Crystal; Theory; E_form vs. the atom in crystalline Si [eV]; Energy difference for the hop (final minus initial) [eV]
Si migration along O-Si⁴⁺-O at the Si(001)/SiO2 interface (model A, around site 1, Si-O-Si angles 118° and 132°); PET-MAD (a learned potential); 4.96; -0.995